First-principles data

PBEsol on HSE06 geometries predicts that Ga on Hf's site next to La on Hf's site in HfZrO4 (space group Pc) (polar orthorhombic phase, Hf and Zr in alternate (001) planes, charge -1, spin 1/2, about C1 symmetry, nucleus: Zr with 7 O at 2.05 to 2.24 Å, 2.24 Å from the atom with the most spin) (remark: this charge is never the stable one) has a quadrupole coupling eQVzz/h of ⁹¹Zr of -18.2 MHz and a net spin on the atom (in its Voronoi cell) of -0.009 electrons.
PBEsol on HSE06 geometries predicts that the magnesium-chlorine pair (MgZr–ClO) in m-ZrO$_2$ (charge -2, spin 1/2, on the O site with 3 Zr at a mean 2.09 Å, about C1 symmetry, nucleus: Zr with 7 O at 2.04 to 2.30 Å, 5.63 Å from the atom with the most spin) (remark: not checked against measurements) has a quadrupole coupling eQVzz/h of ⁹¹Zr of -24.2 MHz.